Computed values

At the r²SCAN level, the (100) facet of gamma-triphosphorus pentanitride (thickness t = 5.2 Å) shows a nearest-neighbor distance averaged over all atoms of 1.560 Å, a distance between the top and bottom atomic planes of the slab of 5.125 Å and a smallest interatomic separation of 1.407 Å. According to HSE, AlInMgS4 (space group Imma, #74) (remark: doubtful: it includes the strain energy of another functional's geometry) has a ΔH_mix relative to MgIn2S4 (Fd-3m) and MgAl2S4 (Fd-3m) of 18.77 meV/atom. According to DFT-LDA, an ultrathin sheet of S4SnTi (space group P2/m, #10) (1-layer) (remark: doubtful) has a work function of 6.51 eV. At the PET-OMat-S (machine-learned potential) level, the (010) facet of Al4NiTi (space group Amm2, #38) (thickness t = 7.8 Å) shows a surface energy γ of 1.46 J/m^2. At the MACE-MPA-0 (machine-learned potential) level, ordered Sn0.5Si0.5O2 (space group C222_1, #20) shows a wavenumber of the lowest-lying optical phonon at the Brillouin zone centre (negative if imaginary) of 52.50 1/cm. According to HSE06@PBE, the (010) facet of ordered Ga0.4Al0.6Sb (space group Cm, #8) (thickness t = 4.4 Å) has an ionization potential of 5.34 eV. According to DFT-LDA, neutral S on the Mo site (next to 6 S) in ordered MoS1.5Se0.5 (space group P3m1, #156) (periodic cell with 24 atoms) has a largest local magnetic moment (spin contribution) of 0.000 μ_B. According to rSCAN, the (010) facet of hafnium silicate (space group Cmmm, #65) (thickness t = 13.1 Å) (remark: doubtful: it includes the strain energy of another functional's geometry) has a surface energy γ of 1.44 J/m^2. At the GGA-PBE level, ordered Sc0.5In0.5N (space group R-3m, #166) shows a bulk elastic modulus of 179 GPa. According to DFT-LDA, Al2B3GaP6 (space group Cm, #8) (remark: doubtful) has a m_e* of 0.34 m0. At the GGA-PBEsol level, a (110)-oriented film of gold (with a thickness of about 9 Å) shows a lattice parameter a of 2.902 Å and a unit-cell edge length b of 4.104 Å. At the HSE06@PBE level, Al5InN6 (space group R3, #146) shows a computed electronic band gap of 4.20 eV.